WCr [P4/nmm], (001) surface, 18.0 Å film / HSE12s (remark: doubtful: it includes the strain energy of another functional's geometry) / surface energy γ 4.47 J/m2
monoclinic Y₂SnTe₄ [C2/m], (001) surface plane, film thickness 20.3 Å / r2SCAN meta-GGA / surface energy γ 0.89 J/m2
AuCu2Sn4 [R-3m], (10-11) surface, 11.2 Å film / r²SCAN+D3(BJ) (remark: doubtful: it includes the strain energy of another functional's geometry) / surface energy γ 0.84 J/m2
MnBiS2Cl [Pnma], (010) surface, 7.7 Å film / r²SCAN+rVV10 (remark: not the ground state; doubtful: it includes the strain energy of another functional's geometry) / surface energy γ 0.54 J/m2
cubic MgZrRhIn [F4̄3m], (110) surface plane, film thickness 9.3 Å / LDA+SOC / surface energy γ 1.65 J/m2
tetragonal RhNi₃ [I4/mmm], (100) surface plane, film thickness 7.1 Å / SevenNet-l3i5 (machine-learned potential) / surface energy γ 2.16 J/m2
tetragonal FeCo₂Ni [P4mm], (110) surface plane, film thickness 3.5 Å / PET-OMat-S (machine-learned potential) / surface energy γ 2.47 J/m2
tetragonal Ru₄PdSi₅ [P4/mmm], (110) surface plane, film thickness 8.2 Å / HSE06 hybrid DFT (remark: doubtful: it includes the strain energy of another functional's geometry) / surface energy γ 1.54 J/m2